Formula  Symmetry  System  Theory  Result
beta-Ga2O3  C2/m  C on O's site, charge -1, spin 1/2, on the O site with 3 Ga at a mean 1.87 Å, about Cs symmetry, nucleus: Ga with 1 C at 1.87 Å and 3 O at 1.87 to 1.91 Å, 1.87 Å from the atom with the most spin, mean of 2 alike  DD-PBE0 on HSE06 geometries  quadrupole coupling eQVzz/h of ⁶⁹Ga -46.5 MHz; net spin on the atom (in its Voronoi cell) 0.015 electrons
wurtzite GaN  P63mc  Li on Ga's site next to interstitial Li, charge +1, spin 1, about Cs symmetry, nucleus: Ga with 4 N at 1.91 to 1.98 Å and 1 Li at 2.63 Å, 1.98 Å from the atom with the most spin, mean of 2 alike  HSE06  quadrupole coupling eQVzz/h of ⁶⁹Ga 22.5 MHz; field-gradient asymmetry η 0.33; net spin on the atom (in its Voronoi cell) -0.005 electrons; net s spin on the atom (in its PAW sphere) -0.005 electrons; net p spin on the atom (in its PAW sphere) -0.009 electrons; net d spin on the atom (in its PAW sphere) 0.009 electrons